Simulation summary

Within MACE-MPA-0 (machine-learned potential), cubic AuNi2Sb [Fm-3m] is found to have a bulk modulus of 137 GPa.